Computed values

A Zn–Na defect pair (Zn_Si–Na_i) in diamond cubic elemental silicon (charge 0, spin 1/2, about Cs symmetry, nucleus: Si with 3 Si at 2.33 to 2.40 Å, 1 Zn at 2.45 Å and 1 Na at 2.73 Å, 4.02 Å from the atom with the most spin, mean of 2 alike) was studied in DD-PBE0 on HSE06 geometries (remark: probably depends on the cell's size), where its atomic spin population (Voronoi partitioning) equals 0.028 electrons.

A S–Ta defect pair (S_O–Ta_Hf) in monoclinic hafnium(IV) oxide (charge -1, spin 1, on the O site with 3 Hf at a mean 2.08 Å, about C1 symmetry, nucleus: Hf with 6 O at 2.03 to 2.26 Å and 1 S at 2.53 Å, 3.49 Å from the atom with the most spin) was studied in PBEsol on HSE06 geometries, where its atomic spin population (Voronoi partitioning) equals 0.020 electrons.

Co on the La site (Co_La) in hexagonal lanthanum sesquioxide in P-3m1, No. 164 (charge -1, spin 3/2, about C3v symmetry, nucleus: Co with 4 O at 2.00 to 2.08 Å, part of the defect and with the most spin) was studied in r2SCAN on HSE06 geometries, where its atomic spin population (Voronoi partitioning) equals 2.638 electrons.

A Cl–N defect pair (Cl_C–N_C) in 4H-carborundum in P6_3mc, No. 186 (4H polytype, charge +1, spin 1/2, on the hexagonal site of C and the hexagonal site of C, about C1 symmetry, nucleus: C with 4 Si at 1.83 to 1.91 Å, 1.83 Å from the atom with the most spin) was studied in r2SCAN on HSE06 geometries, where its atomic spin population (Voronoi partitioning) equals 0.027 electrons.

Within HSE06 hybrid DFT, a La–La defect pair (La_Zr–La_Zr) in monoclinic zirconium(IV) oxide in P2_1/c, No. 14 (charge -1, spin 1/2, about C1 symmetry, nucleus: La with 7 O at 2.25 to 2.44 Å, part of the defect, 4.38 Å from the atom with the most spin) (remark: this charge is never the stable one) is found to have an atomic spin population (Voronoi partitioning) of 0.002 electrons and an atomic p spin population ρ_p (PAW sphere) of 0.001 electrons.

A Ta–Zn defect pair (Ta_Sn–Zn_Sn) in rutile tin(IV) oxide in P4_2/mnm, No. 136 (charge +1, spin 1, about C1 symmetry, nucleus: Sn with 6 O at 2.03 to 2.07 Å, 4.7 Å from the atom with the most spin) was studied in r2SCAN on HSE06 geometries, where its atomic spin population (Voronoi partitioning) equals -0.001 electrons.

A F–La defect pair (F_O–La_Hf) in ordered Hf0.5Zr0.5O2 in Pc, No. 7 (polar orthorhombic phase, Hf and Zr in alternate (001) planes, charge -1, spin 1/2, on the O site with 1 Hf and 2 Zr at a mean 2.11 Å, about C1 symmetry, nucleus: La with 7 O at 2.21 to 2.82 Å and 1 F at 2.44 Å, part of the defect, 3.83 Å from the atom with the most spin) was studied in HSE06 hybrid DFT, where its atomic spin population (Voronoi partitioning) equals 0.003 electrons, its d-orbital spin population in the atom's PAW sphere equals 0.001 electrons and its f-orbital spin population in the atom's PAW sphere equals 0.001 electrons.

A F–Ti defect pair (F_O–Ti_Hf) in hafnon (hafnium(IV) silicate) (charge 0, spin 1/2, about Cs symmetry, nucleus: Si with 4 O at 1.62 to 1.63 Å, 3.45 Å from the atom with the most spin) was studied in HSE06 hybrid DFT, where its atomic spin population (Voronoi partitioning) equals 0.001 electrons, its spin-up minus spin-down s occupation in the atom's PAW sphere equals 0.001 electrons and its atomic p spin population ρ_p (PAW sphere) equals 0.001 electrons.